Computed values

Compound & Space group & lab value & Theory & Remark & Result \\
\hline
CaScZrN₃ & P3m1, no. 156 & - & HSE & - & calculated E_gap 1.53 eV \\
TiVSb & P3̄m1, no. 164 & - & GGA-PBE & - & bulk modulus B_0 114 GPa \\
boron phosphate (BPO₄) & P1, no. 1 & - & DD-r2SCANH & - & lowest direct band-to-band transition energy minus band gap in DD-r2SCANH 0.19 eV \\
ScZrCl₆ & Pmma, no. 51 & - & r2SCAN+rVV10 & the magnetic order is undecided & maximum on-site magnetic moment 0.07 μB; saturation magnetic polarisation J_s 0.01 T; unsigned degree of spin polarisation at E_F 48 %; E(lowest non-FM order) − E(FM) 4 meV per magnetic atom \\
LaNi₃B & Imma, no. 74 & - & r²SCAN & - & net magnetization 0.00 Bohr magnetons per atom \\
YHCl₂ & P6₃/mmc, no. 194 & - & rev-vdW-DF2 & - & theoretical density 3.43 g/cc; decomposition energy ΔE_d (compound minus competing phases) -50 meV per atom \\
AgInS2 & R-3m & AgInS2 (phase not stated): band gap 1.9 eV (300 K, thermal gap) & HSE & - & calculated E_gap 0.92 eV \\
Li₂MnGe & F4̄3m, no. 216 & - & r²SCAN & - & net magnetization 0.00 Bohr magnetons per atom \\
MgFeGe2 & Cmcm & - & r²SCAN & - & theoretical density 5.99 g/cc; decomposition energy ΔE_d (compound minus competing phases) 155 meV per atom; cohesive energy 3.54 eV per atom; DOS at E_F 0.32 per eV per atom \\
InTeF₇ & P1̄, no. 2 & - & r2SCAN+rVV10 & - & calculated minimum direct band gap 4.88 eV \\
CsCr₂F₆ & P2₁2₁2₁, no. 19 & - & r2SCAN+U & - & V/N 18.1 Å³/atom \\
CaBe4SiAs2 & R-3m & - & r2SCAN+rVV10 & - & V/N 15.5 Å³/atom \\